Computed values

Compound, System, Method, Remark, Result
bare GaN(10-10), "reaction TiCl4 → TiCl3* + Cl* (dissociative adsorption), in-plane supercell area of 0.99 nm²", r2SCAN+rVV10, other bonds change too; the saddle covers only a later part of the step, μz(TS) − μz(initial surface) per cell with z pointing out of the surface -0.42 e Å
β-Si3N4(0001) surface with 6.0 F atoms and 6.0 NH groups per nm², "etch step H(g) → H (on the site's own Si), with the surface's N-Si parted (the first reaction of H• near the Si-N back bond (to *NH) of (*N)2(*NH)SiF), simulation cell of 1.50 nm²", r2SCAN+rVV10, -, dipole change Δμ per cell along the outward surface normal (adsorbed-product state minus starting surface) -0.07 e Å
bare (10-10)-oriented AlN substrate, "etch step CF3I(g) → CF2 (on 1 Al) + F (on 1 Al) + I (on 1 Al), where the CF2 is held only through its F, with no bond from its C to the surface (CF3I breaking its C-I bond), simulation cell of 0.93 nm²", r2SCAN+rVV10, a far lower form of the product probably exists, dipole change Δμ per cell along the outward surface normal (adsorbed-product state minus starting surface) -0.08 e Å
otherwise H-covered diamond(111), "reaction BH2* → BH* + H* (decomposition of an adsorbed fragment; the group's H moves to a surface C atom that is two bonds from its site) at two neighbouring top atoms (C-BH2 and bare C), 0.88 nm² cell", r2SCAN+rVV10, -, "μz(TS) − μz(initial surface) per cell with z pointing out of the surface -0.04 e Å; Δμz (outward), adsorbed-product state minus pre-step surface 0.01 e Å"
"Si(100)-(2×1), with one Cl on each dimer atom", "etch step Cl2(g) → Cl (held as an anion, near the surface but with no covalent bond to it) + Cl (on the site's own Si and its neighbour Ge), with the surface's Si-Ge parted (the first reaction of Cl2 near the Si-Ge back bond of (*Ge)2(*GeCl)SiCl; Ge in place of three of the site's Si neighbours), 1.18 nm² cell", r2SCAN+rVV10, -, change in the slab's outward dipole per simulation cell on going from the unreacted surface to the saddle point -0.08 e Å; TS Hirshfeld charge (reacting Si atom) 0.12 e; dipole change Δμ per cell along the outward surface normal (adsorbed-product state minus starting surface) -0.69 e Å
bare (100)-oriented MgO substrate, "etch step PF3(g) → F (on 2 Mg) + PF2 (on 2 Mg and 1 O), with the surface's Mg-O parted (PF3 breaking its P-F bond), simulation cell of 1.41 nm²", r2SCAN+rVV10, the product is barely a minimum, dipole change Δμ per cell along the outward surface normal (adsorbed-product state minus starting surface) -0.45 e Å